Simulation summary

Task: estimate the r2SCAN+U result for Be2CuFO2 (R-3m, No. 166).
Answer: shear modulus G 92 GPa and elastic modulus 233 GPa